[PET-OMat-S (machine-learned potential)] Al3Cu3SeS5 (space group P31m): lowest ω_opt(Γ) (< 0 if imaginary) = 49.32 1/cm
[GFN1-xTB (tight binding)] Al4NP2As (space group P3m1): lowest ω_opt(Γ) (< 0 if imaginary) = 48.96 1/cm
[PET-MAD-S 1.6 (machine-learned potential)] TiPt2Al intermetallic (space group P4/mmm), biaxial ε_∥ = -3%, (001) plane: lowest ω_opt(Γ) (< 0 if imaginary) = 74.99 1/cm
[PET-OMat-S (machine-learned potential)] CeCoAl4 intermetallic (space group Cmcm): lowest ω_opt(Γ) (< 0 if imaginary) = 101.2 1/cm
[MACE-MPA-0 (machine-learned potential)] strontium magnesium germanide (SrMg4Ge3) (space group P4/mmm): lowest ω_opt(Γ) (< 0 if imaginary) = 62.52 1/cm
[PET-MAD-S 1.6 (machine-learned potential)] Ta3MoC4 (space group R-3m): lowest ω_opt(Γ) (< 0 if imaginary) = 69.89 1/cm
[PET-OMat-S (machine-learned potential)] Ca2MgRu2 intermetallic (space group Immm): lowest ω_opt(Γ) (< 0 if imaginary) = 104.2 1/cm
[DFT (PBEsol)] ordered MgSe0.2Te0.8 (space group I-4): lowest ω_opt(Γ) (< 0 if imaginary) = 58.22 1/cm, orientationally averaged electronic relative permittivity ε_r,∞ = 5.474, static refractive index n(0) averaged over directions = 2.340, optical anisotropy Δn (n_e − n_o) = -0.002
[SevenNet-l3i5 (machine-learned potential)] CuPtCo2O4 (space group P2/m): lowest ω_opt(Γ) (< 0 if imaginary) = -79.26 1/cm
[DFT (r2SCAN)] UH2O4 (space group Cmce), +3% biaxial strain in the (100) plane, other dimensions held: lowest ω_opt(Γ) (< 0 if imaginary) = 51.69 1/cm, orientationally averaged electronic relative permittivity ε_r,∞ = 3.625, static refractive index n(0) averaged over directions = 1.904; vs experimental value: unstrained UH2O4 (β, Pbca): refractive index = 1.735 (at 589 nm, least principal value)
[EAM (force field)] CoAg4Cu5 intermetallic (space group P3m1): lowest ω_opt(Γ) (< 0 if imaginary) = 23.76 1/cm
[DFT (PBEsol)] rubidium magnesium arsenide (RbMg4As3) (space group P4/mmm): lowest ω_opt(Γ) (< 0 if imaginary) = 39.28 1/cm
[DFT (PBEsol)] HfZr4Ag (space group P4/mmm): lowest ω_opt(Γ) (< 0 if imaginary) = 57.29 1/cm
[SevenNet-l3i5 (machine-learned potential)] ZrNbCoSi2 (space group I-4m2): lowest ω_opt(Γ) (< 0 if imaginary) = 102.0 1/cm
[MACE-MPA-0 (machine-learned potential)] gallium copper silver oxide (Ga2CuAgO4) (space group P-6m2): lowest ω_opt(Γ) (< 0 if imaginary) = 47.18 1/cm
[PET-MAD-S 1.6 (machine-learned potential)] Y2ZnIn intermetallic (space group P4/mmm): lowest ω_opt(Γ) (< 0 if imaginary) = 96.68 1/cm
[MACE-MPA-0 (machine-learned potential)] CrMn3 intermetallic (space group Pm-3m): lowest ω_opt(Γ) (< 0 if imaginary) = 23.93 1/cm
[N12] gold rhodium sulfide (AuRhS2) (space group P6_3/mmc): lowest ω_opt(Γ) (< 0 if imaginary) = 33.43 1/cm
[DFT (PBEsol)] La3Si2C2 (space group I4/mmm): lowest ω_opt(Γ) (< 0 if imaginary) = 36.60 1/cm
[SevenNet-0 (machine-learned potential)] LiSc2OsO6 (space group P21/c): lowest ω_opt(Γ) (< 0 if imaginary) = 34.55 1/cm
[MACE-MPA-0 (machine-learned potential)] gold silicide (Au5Si3) (space group P4/mmm): lowest ω_opt(Γ) (< 0 if imaginary) = -111.3 1/cm
[MACE-MPA-0 (machine-learned potential)] Pb3CdS2Se2 (space group R-3m): lowest ω_opt(Γ) (< 0 if imaginary) = 34.49 1/cm
[DFT (PBEsol)] Na3LuCl6 (space group R-3): lowest ω_opt(Γ) (< 0 if imaginary) = 73.25 1/cm, orientationally averaged electronic relative permittivity ε_r,∞ = 2.705, static refractive index n(0) averaged over directions = 1.645, optical anisotropy Δn (n_e − n_o) = 0.040
[SevenNet-0 (machine-learned potential)] ordered PbS0.2Se0.8 (space group Immm): lowest ω_opt(Γ) (< 0 if imaginary) = -52.02 1/cm